Computed values

Calculations on an ordered monolayer of the thiol C11H24S (R-SH → RS* + ½ H2, R = undecyl) on bare (111)-oriented copper surface (molecular coverage 5.21 nm⁻², 2 per periodic cell) with rev-vdW-DF2 (remark: not checked against measurements) yield a Φ_bare of 5.07 eV.
With r²SCAN+rVV10 on rev-vdW-DF2 geometries, we obtain for an ordered monolayer of the thiol C6H6S (R-SH → RS* + ½ H2, R = phenyl) on bare Ag(111) (4.63 molecules per nm², 2 per cell) (remark: not checked against measurements) a Φ_bare of 4.53 eV.
Calculations on an ordered monolayer of the thiol C11H25NS (R-SH → RS* + ½ H2, R = 11-aminoundecyl) on bare Au(111) (4.58 molecules per nm², 1 per cell) with optB88-vdW on rev-vdW-DF2 geometries (remark: not checked against measurements; noisy by about 0.05 eV; without the herringbone reconstruction) yield a Φ_bare of 5.46 eV.
Calculations on an ordered monolayer of the carboxylic acid C7H6O2 (R-COOH → RCOO* + ½ H2, R = phenyl) on bare (110)-oriented molybdenum surface (molecular coverage 4.77 nm⁻², 2 per periodic cell) with BEEF-vdW on rev-vdW-DF2 geometries (remark: not checked against measurements) yield a Φ_bare of 4.80 eV.
Calculations on an ordered monolayer of the carboxylic acid C7H6O2 (R-COOH → RCOO* + ½ H2, R = phenyl) on bare (110)-oriented tungsten surface (molecular coverage 3.54 nm⁻², 1 per periodic cell) with rev-vdW-DF2 (remark: not checked against measurements) yield a Φ_bare of 5.09 eV.
Calculations on an ordered monolayer of the thiol C4H10S (R-SH → RS* + ½ H2, R = butyl) on bare Ru(0001) (3.97 molecules per nm², 1 per cell) with optB88-vdW on rev-vdW-DF2 geometries (remark: not checked against measurements; noisy by about 0.05 eV) yield a Φ_bare of 5.32 eV.
Calculations on an ordered monolayer of the carboxylic acid C13H26O2 (R-COOH → RCOO* + ½ H2, R = dodecyl) on bare Ta(110) (5.21 molecules per nm², 2 per cell) with r²SCAN+rVV10 on rev-vdW-DF2 geometries (remark: not checked against measurements) yield a Φ_bare of 5.02 eV.
Calculations on an ordered monolayer of the phosphonic acid C8H19O3P (R-PO(OH)2 → RPO3H* + ½ H2, R = octyl) on bare Ir(111) (3.93 molecules per nm², 1 per cell) with rev-vdW-DF2 (remark: not checked against measurements) yield a Φ_bare of 5.78 eV.